1. rhombohedral SrPbS2 [R-3m]: LDA (remark: doubtful: it includes the strain energy of another functional's geometry) formation enthalpy -1.43 eV atom⁻¹